With r²SCAN, we obtain for a Ga atom (bonded to 5 O; 3.89 Å from the defect) at an O vacancy (charge +2; the missing O was bonded to 1 In, 1 Ga and 2 Zn; nearest metals Ga at 1.9 Å, In at 2.1 Å, Zn at 2.5 Å, Zn at 2.5 Å and In at 3.7 Å) in amorphous InGaZnO4 (cooled at 3 K/ps) (remark: not checked against measurements; a learned potential made the glass; without the cell's charged background, about 0.2 eV higher per unit of positive charge; with the core hole its sign may differ) a Ga 1s binding energy shift in the initial-state approximation, relative to the Ga mean in the pristine film of 0.34 eV and a ΔEB(Ga 1s, initial state) with respect to the same site in the defect-free cell of 0.47 eV.